First-principles data

Crystal & Symmetry & Case & Functional & Result & observed \\
\hline
Al$_2$AsP & P$\bar{4}$m2 & neutral vacancy on the As sublattice, 32-atom supercell & DFT-LDA & total spin moment m$_s$ of the cell 0.915 Bohr magnetons; largest atomic spin magnetic moment 0.150 Bohr magnetons & - \\
tungsten mononitride & P6$_3$mc & (10$\bar{1}$0)-oriented surface, 10.0 Å thick layer & DFT (PBEsol) & surface energy 1.37 J/m^2 & - \\
aluminum antimonide & P3m1 & substitutional Te impurity at the Sb site, -0.75% (0001) epitaxial strain, dopant fraction 1/18 & SCAN & computed maximum bandgap in the neighbourhood of the Fermi energy 1.287 eV; computed highest occupied to lowest unoccupied eigenvalue gap 0.000 eV & undoped AlSb (zincblende, F-43m): band gap 1.6 eV (0 K) \\
Ni$_2$GeSi & Pmn2$_1$ & - & DFT (PBE) & cell volume per atom 13.0 Å³ per atom & - \\